First-principles data

LAK on r2SCAN geometries gives an In atom (neighbours O at 2.10, 2.11, 2.12, 2.14 and 2.35 Å; nearest metal Zn at 2.99 Å; 4.77 Å from the defect) at an O vacancy (charge +1; the missing O was bonded to 2 In and 1 Ga; nearest metals Ga at 1.8 Å, In at 2.4 Å, In at 3.0 Å, Zn at 3.1 Å and In at 3.4 Å) in InGaZnO4 (amorphous, low density, 5.53 g/cm³) (remark: not checked against measurements; a learned potential made the glass; it may ionize in a larger cell; the isotropic part lacks core polarization; this form is never the stable one in HSE06) an isotropic ¹¹⁵In hyperfine coupling of 118 MHz, a principal ¹¹⁵In hyperfine value (smallest in size) of 115 MHz, a principal ¹¹⁵In hyperfine value (middle in size) of 115 MHz and a principal ¹¹⁵In hyperfine value (largest in size) of 122 MHz.